DFT results

Compound & System & Functional & Result \\
\hline
the product complex of the gas-phase ligand exchange SnCl2 + In(CH3)3 → Sn(CH3)Cl + In(CH3)2Cl & singlet & ωB97X-D3(BJ) & entropy at 298 K and 1 bar relative to the separated reactants -181.5 J/(mol K); Cl-In distance (additional bond between the two reactants) 2.56 Å; Cl-In Mayer bond order (additional bond between the two reactants) 0.46; total Hirshfeld charge on the first reactant's atoms -0.08 e \\
prereaction complex for the ligand exchange PtF₆(g) + TiCl₄(g) → PtClF₅(g) + TiCl₃F(g) & triplet & ωB97X-D3(BJ) & entropy at 298 K and 1 bar relative to the separated reactants -141.4 J/(mol K); F-Ti distance (additional bond between the two reactants) 2.18 Å; F-Ti Mayer bond order (additional bond between the two reactants) 0.32; total Hirshfeld charge on the first reactant's atoms -0.23 e; net spin population on the first reactant's atoms 1.00 \\